Simulation summary

Ga₃Y (Pm3̄m, cubic); DFT-r2SCAN; share of sunlight that a flat surface absorbs 28 %; plasmonic quality −ε1/ε2 at 532 nm 0.73; reflectance at 532 nm 73 %; transmittance of daylight through a film 10 nm thick 12 %
Tl₃Ca₂Sr (P4/mmm, tetragonal); DFT-r2SCAN; share of sunlight that a flat surface absorbs 27 %; plasmonic quality −ε1/ε2 at 300 nm 0.40; reflectance at 300 nm 39 %; transmittance of daylight through a film 10 nm thick 51 %
Ca2AuIn (Fm-3m); DFT-r2SCAN; share of sunlight that a flat surface absorbs 29 %; plasmonic quality −ε1/ε2 at 633 nm 1.05; reflectance at 633 nm 64 %; transmittance of daylight through a film 10 nm thick 50 %
Bi5F (I-4m2); r²SCAN+rVV10; share of sunlight that a flat surface absorbs 11 %; plasmonic quality −ε1/ε2 at 633 nm 0.75; reflectance at 633 nm 90 %